Within rev-vdW-DF2//r2SCAN+rVV10, the reaction [C4H7O2]* + MoO2Cl2 → Cl* + [C4H7O2]MoO2Cl* at a full inhibitor layer of butanoic acid (bound by nPrCOOH → C4H7O2* + ½ H2; 5.6 per nm²) on clean (100) surface of TiN (1.78 nm² periodic slab model) (remark: not checked against measurements; in the adsorbed product the ligand only bridges to the surface) is found to have a ΔE, separated reactants → adsorbed products of 0.72 eV.
Within HSE06-D3(BJ)//r2SCAN+rVV10, the reaction OH* + BuSH → SBu* + H2O (BuSH = butanethiol) on a-HfO2 slab with 6.7 surface OH per nm² (1.19 nm² periodic slab model) (remark: not checked against measurements; one patch of a glass that a learned potential made) is found to have a ΔE, separated reactants → adsorbed products of -1.21 eV, an overall reaction energy, separated reactants to separated products of -0.36 eV and an energy required to desorb the gaseous product of 0.85 eV.
The reaction Ru(EtCp)* + H2 → RuH* + EtCpH on a-SiO2/O-Ru(EtCp)* with 4.1 OH nm⁻², formed via O-H* + Ru(EtCp)(NC4H4) → O-Ru(EtCp)* + pyrrole (1.45 nm² periodic slab model) was studied in optB88-vdW//r2SCAN+rVV10 (remark: not checked against measurements; one patch of a glass that a learned potential made; the precursor's own reaction is doubtful; the reference surface relaxed to a lower form; the slab has a lower form), where its overall reaction energy, separated reactants to separated products equals 4.20 eV and its reaction energy from the separated reactants to the separated products, with the surface annealed equals 3.12 eV.
The reaction [C6H12BO2]* + HfCl4 → Cl* + [C6H12BO2]HfCl3* at a full inhibitor layer of pinacolborane (bound by HBpin → BC6H12O2* + ½ H2; 2.7 per nm²) on clean W(110) (1.48 nm² periodic slab model) was studied in optB88-vdW//r2SCAN+rVV10 (remark: not checked against measurements), where its ΔE, separated reactants → adsorbed products equals -0.81 eV.
Within r2SCAN+rVV10, the reaction Ru(tmm)(CO)3 → Ru(tmm)(CO)2* + CO* (Ru(tmm)(CO)3 = tricarbonyl(trimethylenemethane)ruthenium) at a full inhibitor layer of 1-octanethiol (bound by OctSH → C8H17S* + ½ H2; 5.7 per nm²), less one molecule per cell, on clean Ru(0001) (1.57 nm² periodic slab model) (remark: not checked against measurements; the inhibitors move aside, over an unknown barrier; the reference layer relaxed to a lower form) is found to have a ΔE, separated reactants → adsorbed products of -1.39 eV.
Within optB88-vdW//r2SCAN+rVV10, the reaction C5H9O2* → C5H9O* + O* at a full inhibitor layer of pivalic acid (bound by tBuCOOH → C5H9O2* + ½ H2; 3.4 per nm²) on clean Cu(111) (1.48 nm² periodic slab model) (remark: r2SCAN+rVV10 missed its lab check on layers' densities and losses; other bonds change too; the products may lie far above their lowest places) is found to have a reaction energy ΔE, products in the adsorbed state of 1.66 eV.